First-principles data

We ran SevenNet-l3i5+D3(BJ) (machine-learned potential) on CdZnSeTe (space group No. 25) (biaxial ε∥ = -1.6%, (100) plane) (remark: without LO-TO splitting) and found that its maximum zone-center phonon frequency (no LO-TO splitting) is 199 cm^-1.